| compound | symmetry | case | method | remark | mean Fermi speed [10⁵ m/s] |
|---|---|---|---|---|---|
| TaN (tantalum mononitride) | P63/mmc | using the MoN cell parameters | LAK | doubtful | 5.069 |